TiNb3 [P4/mmm], Sc substituting for Nb (next to 4 Nb and 4 Ti), 8.33% Sc by HSE -> density of electronic states g(E) within roughly 0.4 eV on either side of the Fermi level 1.115 states/eV per atom
MnCoNi6 [#12], neutral Co antisite on the Mn site, calculated in a cell of 32 atoms by GGA-PBEsol -> density of electronic states g(E) within roughly 0.4 eV on either side of the Fermi level 1.332 states/eV per atom, spin polarisation near the Fermi level -44.86 %, total spin moment m_s of the cell 32.5 μ_B, largest atomic spin magnetic moment 3.087 μ_B
Zr7TiN8 [#123], neutral interstitial H atom, calculated in a cell of 32 atoms by r²SCAN -> density of electronic states g(E) within roughly 0.4 eV on either side of the Fermi level 0.326 states/eV per atom
LaFeCoB2 [#119] by vdW-DF3-opt2 (remark: doubtful: the average over energy may be far from the value at the Fermi level itself, and can even change the other way) -> density of electronic states g(E) within roughly 0.4 eV on either side of the Fermi level 0.611 states/eV per atom
La3Cu2Zn7 [#12], Au substituting for Cu, site fraction 1/6 by HSE -> density of electronic states g(E) within roughly 0.4 eV on either side of the Fermi level 0.514 states/eV per atom
Ti2Ag [#139], Ca substituting for Ti, site fraction 1/18 by r²SCAN -> density of electronic states g(E) within roughly 0.4 eV on either side of the Fermi level 0.663 states/eV per atom
Cu3In7 [#229] by DFT-LDA -> density of electronic states g(E) within roughly 0.4 eV on either side of the Fermi level 0.400 states/eV per atom
Ti6Ge2Si [#157], neutral Ge-site vacancy, calculated in a cell of 54 atoms by GGA-PBEsol -> density of electronic states g(E) within roughly 0.4 eV on either side of the Fermi level 0.800 states/eV per atom
CoSiGe [#129] by vdW-DF3-opt2 -> density of electronic states g(E) within roughly 0.4 eV on either side of the Fermi level 0.482 states/eV per atom
Ni5B3 [#69], Co substituting for Ni (15-fold site), site fraction 1/20 by r²SCAN -> density of electronic states g(E) within roughly 0.4 eV on either side of the Fermi level 0.479 states/eV per atom
LaRhAl5 [#123], Hg substituting for Al (3-fold site), site fraction 1/20 by r2SCAN+SOC -> density of electronic states g(E) within roughly 0.4 eV on either side of the Fermi level 0.282 states/eV per atom
Zr4SiC2 [P21/m], neutral C interstitial, 28-atom cell by HSE -> density of electronic states g(E) within roughly 0.4 eV on either side of the Fermi level 0.340 states/eV per atom
Cr3Si-type triniobium aluminide, Re substituting for Nb, site fraction 1/24 by HSE -> density of electronic states g(E) within roughly 0.4 eV on either side of the Fermi level 0.856 states/eV per atom
Ti4Rh3 [#148], neutral Ti-site vacancy (next to 7 Rh and 1 Ti), calculated in a cell of 28 atoms by GGA-PBEsol -> density of electronic states g(E) within roughly 0.4 eV on either side of the Fermi level 0.984 states/eV per atom
Ti2VMo5 [#139], neutral Mo antisite on the vanadium site, calculated in a cell of 32 atoms by HSE -> density of electronic states g(E) within roughly 0.4 eV on either side of the Fermi level 0.843 states/eV per atom
ZrV4W [#216] by GGA-PBEsol -> density of electronic states g(E) within roughly 0.4 eV on either side of the Fermi level 1.258 states/eV per atom